Cs3Li2GaMo4O16 [I-42d] was studied in r2SCAN, where its number of electrons in occupied 5p states per Cs atom equals 5.9, its centre of gravity of the occupied Cs 5p states with respect to the top of the valence band equals -5.40 eV, its number of electrons in occupied 4s states per Ga atom equals 0.4, its centre of gravity of the occupied Ga 4s states with respect to the top of the valence band equals -6.01 eV, its number of electrons in occupied 4p states per Ga atom equals 0.8 and its centre of gravity of the occupied Ga 4p states with respect to the top of the valence band equals -3.72 eV.
As₂O₈RaZr [C2/m, monoclinic] was studied in r2SCAN, where its number of electrons in occupied 2p states per O atom equals 5.0 and its centre of gravity of the occupied O 2p states with respect to the top of the valence band equals -1.94 eV.
Ag₂Au₄Zn₃ [C2/m, monoclinic] was studied in r2SCAN, where its number of electrons in occupied 4d states per Ag atom equals 9.9, its barycentre of the filled part of the Ag 4d band referenced to the Fermi energy equals -5.01 eV, its number of electrons in occupied 5d states per Au atom equals 9.8, its barycentre of the filled part of the Au 5d band referenced to the Fermi energy equals -4.79 eV, its number of electrons in occupied 3d states per Zn atom equals 10 and its barycentre of the filled part of the Zn 3d band referenced to the Fermi energy equals -7.76 eV.
Within r2SCAN, RhAuGa4 [Imma] is found to have a number of electrons in occupied 4d states per Rh atom of 8.4, a barycentre of the filled part of the Rh 4d band referenced to the Fermi energy of -2.90 eV, a number of electrons in occupied 5d states per Au atom of 9.5, a barycentre of the filled part of the Au 5d band referenced to the Fermi energy of -5.61 eV, a number of electrons in occupied 4s states per Ga atom of 1.1 and a barycentre of the filled part of the Ga 4s band referenced to the Fermi energy of -6.68 eV.
Within r2SCAN, Au₂GaSr [Pnma, orthorhombic] is found to have a number of electrons in occupied 5d states per Au atom of 9.7, a barycentre of the filled part of the Au 5d band referenced to the Fermi energy of -4.89 eV, a number of electrons in occupied 4s states per Ga atom of 1.5, a barycentre of the filled part of the Ga 4s band referenced to the Fermi energy of -6.63 eV, a number of electrons in occupied 4p states per Ga atom of 2.8 and a barycentre of the filled part of the Ga 4p band referenced to the Fermi energy of -3.05 eV.
Within r2SCAN, Fe₂Ga₆Hf₃ [Pmmn, orthorhombic] is found to have a number of electrons in occupied 5d states per Hf atom of 3.2, a barycentre of the filled part of the Hf 5d band referenced to the Fermi energy of -2.48 eV, a number of electrons in occupied 3d states per Fe atom of 6.7, a barycentre of the filled part of the Fe 3d band referenced to the Fermi energy of -2.61 eV, a number of electrons in occupied 4s states per Ga atom of 1.0 and a barycentre of the filled part of the Ga 4s band referenced to the Fermi energy of -7.00 eV.
Bi₃Ca₂O₂Sc₄ [I4/mmm, tetragonal] was studied in r2SCAN, where its number of electrons in occupied 3d states per Sc atom equals 1.8, its barycentre of the filled part of the Sc 3d band referenced to the Fermi energy equals -2.66 eV, its number of electrons in occupied 6s states per Bi atom equals 1.7, its barycentre of the filled part of the Bi 6s band referenced to the Fermi energy equals -11.78 eV, its number of electrons in occupied 6p states per Bi atom equals 4.4 and its barycentre of the filled part of the Bi 6p band referenced to the Fermi energy equals -3.18 eV.
Within r2SCAN, Ru₂ScSn₂ [Pmmn, orthorhombic] is found to have a number of electrons in occupied 3d states per Sc atom of 1.8, a barycentre of the filled part of the Sc 3d band referenced to the Fermi energy of -1.96 eV, a number of electrons in occupied 4d states per Ru atom of 7.6, a barycentre of the filled part of the Ru 4d band referenced to the Fermi energy of -1.92 eV, a number of electrons in occupied 5s states per Sn atom of 1.3 and a barycentre of the filled part of the Sn 5s band referenced to the Fermi energy of -7.85 eV.
MgPd₆Pt [P4/mmm, tetragonal] was studied in r2SCAN, where its number of electrons in occupied 4d states per Pd atom equals 9.3, its barycentre of the filled part of the Pd 4d band referenced to the Fermi energy equals -2.60 eV, its number of electrons in occupied 5d states per Pt atom equals 9.0 and its barycentre of the filled part of the Pt 5d band referenced to the Fermi energy equals -2.81 eV.
Within r2SCAN, TlBSe3 [Cc] is found to have a number of electrons in occupied 6s states per Tl atom of 1.9, a centre of gravity of the occupied Tl 6s states with respect to the top of the valence band of -4.90 eV, a number of electrons in occupied 6p states per Tl atom of 0.9, a number of electrons in occupied 2p states per B atom of 2.4, a number of electrons in occupied 4p states per Se atom of 4.2 and a centre of gravity of the occupied Se 4p states with respect to the top of the valence band of -3.14 eV.
C₈H₇Cl₂N₃S [P1̄, triclinic] was studied in r2SCAN+rVV10, where its number of electrons in occupied 2p states per C atom equals 2.6, its centre of gravity of the occupied C 2p states with respect to the top of the valence band equals -5.58 eV, its number of electrons in occupied 1s states per H atom equals 0.6, its centre of gravity of the occupied H 1s states with respect to the top of the valence band equals -7.18 eV, its number of electrons in occupied 2p states per N atom equals 3.6 and its centre of gravity of the occupied N 2p states with respect to the top of the valence band equals -5.89 eV.
PtRhSi₂Sr [I4̄m2, tetragonal] was studied in r2SCAN, where its number of electrons in occupied 4d states per Rh atom equals 8.5, its barycentre of the filled part of the Rh 4d band referenced to the Fermi energy equals -3.32 eV, its number of electrons in occupied 5d states per Pt atom equals 9.0, its barycentre of the filled part of the Pt 5d band referenced to the Fermi energy equals -4.65 eV, its number of electrons in occupied 3p states per Si atom equals 3.0 and its barycentre of the filled part of the Si 3p band referenced to the Fermi energy equals -3.91 eV.
Within r2SCAN, GeLi₂MnSe₄ [Pc, monoclinic] is found to have a number of electrons in occupied 3d states per Mn atom of 5.3, a centre of gravity of the occupied Mn 3d states with respect to the top of the valence band of -2.39 eV, a number of electrons in occupied 4s states per Ge atom of 1.3, a centre of gravity of the occupied Ge 4s states with respect to the top of the valence band of -9.34 eV, a number of electrons in occupied 4p states per Ge atom of 2.2 and a number of electrons in occupied 4p states per Se atom of 4.8.
Within r2SCAN, Mo₂PtRh [Pmm2, orthorhombic] is found to have a number of electrons in occupied 4d states per Mo atom of 5.2, a barycentre of the filled part of the Mo 4d band referenced to the Fermi energy of -2.69 eV, a number of electrons in occupied 4d states per Rh atom of 8.1, a barycentre of the filled part of the Rh 4d band referenced to the Fermi energy of -3.09 eV, a number of electrons in occupied 5d states per Pt atom of 8.7 and a barycentre of the filled part of the Pt 5d band referenced to the Fermi energy of -4.51 eV.
Sc8Ge3SbTe4 [R-3m] was studied in r2SCAN, where its number of electrons in occupied 5s states per Sb atom equals 1.6, its barycentre of the filled part of the Sb 5s band referenced to the Fermi energy equals -9.89 eV, its number of electrons in occupied 5p states per Sb atom equals 4.0, its barycentre of the filled part of the Sb 5p band referenced to the Fermi energy equals -2.89 eV, its number of electrons in occupied 5s states per Te atom equals 1.7 and its barycentre of the filled part of the Te 5s band referenced to the Fermi energy equals -12.17 eV.
AgAl₃Mg₂ [P6₃/mmc, hexagonal] was studied in r2SCAN, where its number of electrons in occupied 4d states per Ag atom equals 9.7, its barycentre of the filled part of the Ag 4d band referenced to the Fermi energy equals -6.30 eV, its number of electrons in occupied 3p states per Al atom equals 2.8 and its barycentre of the filled part of the Al 3p band referenced to the Fermi energy equals -3.83 eV.
Within r2SCAN, Co₆Mn₅Ru [Cmmm, orthorhombic] is found to have a number of electrons in occupied 3d states per Mn atom of 5.7, a barycentre of the filled part of the Mn 3d band referenced to the Fermi energy of -2.05 eV, a number of electrons in occupied 3d states per Co atom of 7.8, a barycentre of the filled part of the Co 3d band referenced to the Fermi energy of -1.95 eV, a number of electrons in occupied 4d states per Ru atom of 7.4 and a barycentre of the filled part of the Ru 4d band referenced to the Fermi energy of -3.16 eV.
BiCa₂LaO₆ [P2₁/c, monoclinic] was studied in r2SCAN, where its number of electrons in occupied 6p states per Bi atom equals 1.1, its centre of gravity of the occupied Bi 6p states with respect to the top of the valence band equals -3.50 eV, its number of electrons in occupied 2p states per O atom equals 5.0 and its centre of gravity of the occupied O 2p states with respect to the top of the valence band equals -1.45 eV.
Within r2SCAN, LuNaO₃Pd [C2/m, monoclinic] is found to have a number of electrons in occupied 2p states per O atom of 5.0 and a centre of gravity of the occupied O 2p states with respect to the top of the valence band of -3.48 eV.
InNi₉Zr₂ [P4/mmm, tetragonal] was studied in r2SCAN, where its number of electrons in occupied 5p states per In atom equals 2.5 and its barycentre of the filled part of the In 5p band referenced to the Fermi energy equals -3.98 eV.
Within r2SCAN+U, SrNiO3 [P63mc] is found to have a number of electrons in occupied 3d states per Ni atom of 8.0, a centre of gravity of the occupied Ni 3d states with respect to the top of the valence band of -3.78 eV, a number of electrons in occupied 2p states per O atom of 5.0 and a centre of gravity of the occupied O 2p states with respect to the top of the valence band of -2.42 eV.
Br₃FPu₂ [C2/m, monoclinic] was studied in r2SCAN+U, where its number of electrons in occupied 6d states per Pu atom equals 1.0, its centre of gravity of the occupied Pu 6d states with respect to the top of the valence band equals -5.76 eV, its number of electrons in occupied 5f states per Pu atom equals 5.9, its centre of gravity of the occupied Pu 5f states with respect to the top of the valence band equals -0.64 eV, its number of electrons in occupied 4p states per Br atom equals 5.3 and its centre of gravity of the occupied Br 4p states with respect to the top of the valence band equals -5.30 eV.
CuNiS₄Sb [Imma, orthorhombic] was studied in r2SCAN, where its number of electrons in occupied 5p states per Sb atom equals 2.4, its number of electrons in occupied 3p states per S atom equals 4.7 and its centre of gravity of the occupied S 3p states with respect to the top of the valence band equals -3.65 eV.
ordered CuIn₀.₅Ga₀.₅S₂ [I4̄, tetragonal] was studied in r2SCAN, where its number of electrons in occupied 3d states per Cu atom equals 9.8, its centre of gravity of the occupied Cu 3d states with respect to the top of the valence band equals -1.72 eV, its number of electrons in occupied 5s states per In atom equals 1.0, its centre of gravity of the occupied In 5s states with respect to the top of the valence band equals -7.24 eV, its number of electrons in occupied 5p states per In atom equals 1.5 and its number of electrons in occupied 4s states per Ga atom equals 1.0.
Within r2SCAN, rubidium molybdenyl iodate [Pna2₁, orthorhombic] is found to have a number of electrons in occupied 4p states per Rb atom of 6.0, a centre of gravity of the occupied Rb 4p states with respect to the top of the valence band of -8.38 eV, a number of electrons in occupied 4d states per Mo atom of 3.4, a centre of gravity of the occupied Mo 4d states with respect to the top of the valence band of -3.93 eV, a number of electrons in occupied 5p states per I atom of 2.2 and a centre of gravity of the occupied I 5p states with respect to the top of the valence band of -4.97 eV.
FN₃Pa₂ [C2/m, monoclinic] was studied in r2SCAN, where its number of electrons in occupied 2p states per F atom equals 5.4 and its centre of gravity of the occupied F 2p states with respect to the top of the valence band equals -6.47 eV.
Al₂Cu₃Zr [P6/mmm, hexagonal] was studied in r2SCAN, where its number of electrons in occupied 4d states per Zr atom equals 3.2, its barycentre of the filled part of the Zr 4d band referenced to the Fermi energy equals -1.73 eV, its number of electrons in occupied 3d states per Cu atom equals 9.7, its barycentre of the filled part of the Cu 3d band referenced to the Fermi energy equals -3.48 eV, its number of electrons in occupied 3p states per Al atom equals 2.6 and its barycentre of the filled part of the Al 3p band referenced to the Fermi energy equals -3.47 eV.
B₆Pr₂Re₃ [C2/c, monoclinic] was studied in r2SCAN, where its number of electrons in occupied 5d states per Pr atom equals 2.2, its barycentre of the filled part of the Pr 5d band referenced to the Fermi energy equals -3.09 eV, its number of electrons in occupied 5d states per Re atom equals 5.8, its barycentre of the filled part of the Re 5d band referenced to the Fermi energy equals -3.20 eV, its number of electrons in occupied 2p states per B atom equals 2.4 and its barycentre of the filled part of the B 2p band referenced to the Fermi energy equals -4.37 eV.
Ba₂LaO₇Ti₂ [I4/mmm, tetragonal] was studied in r2SCAN+U, where its number of electrons in occupied 5p states per Ba atom equals 5.8, its barycentre of the filled part of the Ba 5p band referenced to the Fermi energy equals -14.04 eV, its number of electrons in occupied 5d states per La atom equals 1.1, its barycentre of the filled part of the La 5d band referenced to the Fermi energy equals -5.85 eV, its number of electrons in occupied 4f states per La atom equals 0.2 and its barycentre of the filled part of the La 4f band referenced to the Fermi energy equals -4.69 eV.
Within r2SCAN, ZrNbAu2Ge4 [P4mm] is found to have a number of electrons in occupied 4d states per Zr atom of 3.2, a barycentre of the filled part of the Zr 4d band referenced to the Fermi energy of -2.42 eV, a number of electrons in occupied 4d states per Nb atom of 4.4, a barycentre of the filled part of the Nb 4d band referenced to the Fermi energy of -2.56 eV, a number of electrons in occupied 5d states per Au atom of 9.6 and a barycentre of the filled part of the Au 5d band referenced to the Fermi energy of -5.08 eV.
Within r2SCAN, Co₄Sc₅Zr [P4/mmm, tetragonal] is found to have a number of electrons in occupied 3d states per Sc atom of 2.0, a barycentre of the filled part of the Sc 3d band referenced to the Fermi energy of -1.55 eV, a number of electrons in occupied 4d states per Zr atom of 3.3, a barycentre of the filled part of the Zr 4d band referenced to the Fermi energy of -0.98 eV, a number of electrons in occupied 3d states per Co atom of 7.9 and a barycentre of the filled part of the Co 3d band referenced to the Fermi energy of -1.64 eV.
Within r2SCAN+rVV10, C11H15NO [P-1] is found to have a number of electrons in occupied 2p states per N atom of 3.7 and a centre of gravity of the occupied N 2p states with respect to the top of the valence band of -4.75 eV.